Calculated properties

HSE06 predicts that Pb3Sn2HgTe6 in C2/m (remark: without LO-TO splitting) has a top optical phonon of 112 cm⁻¹.
PET-OMat-S (machine-learned potential) gives ZrFeC2 in P4/nmm a shear modulus (Hill average) of 111.0 GPa, a Young's modulus (Hill average) of 288.2 GPa, an elastic constant C11 of 400.3 GPa, an elastic constant C12 of 149.4 GPa, an elastic constant C13 of 143.6 GPa and an elastic constant C33 of 468.1 GPa.
PBEsol gives MgWN2 in P6_3/mmc an elastic Debye temperature of 696.8 K.
r2SCAN gives BaAu2SnSeO3 in P1 (remark: doubtful: it includes the strain energy of another functional's geometry) an energy of formation of -1.2 eV per atom.